DFT results

[RPBE//rev-vdW-DF2] the reaction Al(CH3)2Cl* → Al(CH3)Cl* + CH3* on Al-terminated θ-CuAl2(001) precovered with 1.1 iPr-amd per nm², 1.83 nm² cell, iPr-amd: N,N'-diisopropylacetamidinate: activation barrier from the adsorbed reactant = 0.52 eV, energy of the transition state relative to the gas-phase reactant = 0.39 eV